Computed values

When the (10-10) surface of MgLaZn in P-62m (12.7 Å film) is calculated with DFT (r2SCAN), the E_vac − EF is 2.8 eV.

We ran DFT (r2SCAN) on the (0001) facet of hexagonal VSn2 in No. 181 (4.9 Å thick film) and found that its E_vac − EF is 4.2 eV.